DFT results

Formula & Space group & experiment & Theory & Compression modulus [GPa] \\
\hline
YOs4P12 & Im-3 & bulk modulus = 189 GPa (filled skutterudite) & MACE-MPA-0 (machine-learned potential) & 197 \\
ordered W$_{0.75}$Mo$_{0.25}$Se$_{1.25}$Te$_{0.75}$ & P3m1, trigonal & - & rev-vdW-DF2 & 47 \\